First-principles data

| compound | symmetry | case | experimental value | method | remark | result |
|---|---|---|---|---|---|---|
| NaBaCoH6 | F-43m | - | - | LC-ωPBE | - | computed minimum direct band gap 9.702 eV |
| CuLa$_3$O$_6$ | P2/m | - | - | PBEsol0 | - | computed minimum direct band gap 3.239 eV |
| As$_2$AuK$_5$ | R-3m | - | - | MN15-L | - | computed minimum direct band gap 1.247 eV |
| Al$_4$AsGaP$_4$ | I-4 | - | - | HSE | - | computed minimum direct band gap 2.751 eV; harmonic average of the effective mass of holes over crystal directions 0.306 m_0 |
| tetragonal bismuth oxybromide | - | under biaxial strain of -4.5% in the (001) plane | unstrained BiOBr (P4/nmm): smallest direct gap = 3.0 eV (293 K, optical absorption) | HSE06+D3 | - | computed minimum direct band gap 4.246 eV; median energy of optical transitions 7.101 eV; E$_{strained}$ − E$_{unstrained}$ 46.33 meV/atom; mean in-plane normal stress in the tension-positive convention -7.858 GPa |
| Ga$_2$Se$_2$Te | I4$_1$md | biaxially strained by +1.5% in the (001) plane, cell otherwise fixed | - | GGA-PBEsol | - | computed minimum direct band gap 1.674 eV |
| Hg$_2$S$_6$SeTeZn$_6$ | Imm2 | under biaxial strain of -1.6% in the (001) plane | - | HSE | - | computed minimum direct band gap 1.593 eV; harmonic average of the effective mass of holes over crystal directions 0.326 m_0; E$_{strained}$ − E$_{unstrained}$ 2.909 meV/atom; mean in-plane normal stress in the tension-positive convention -1.236 GPa |
| chalcopyrite copper gallium sulfide | I-42d | - | band gap = 2.4 eV | evGW@r²SCAN | - | computed minimum direct band gap 2.095 eV |
| AlGa$_5$N$_3$P$_3$ | Cm | - | - | LDA | doubtful: the gap is so narrow that the bands may be crossed or inverted | computed minimum direct band gap 0.116 eV |
| Cs$_2$H$_2$Te | C2/c | - | - | sX-LDA | - | computed minimum direct band gap 3.121 eV |
| Ca3In3Si2TaO14 | P321 | - | - | HSE | - | computed minimum direct band gap 4.740 eV; harmonic average of the effective mass of holes over crystal directions 4.036 m_0 |
| HfO$_6$Pb$_2$Sr | F-43m | - | - | TASK | - | computed minimum direct band gap 3.684 eV |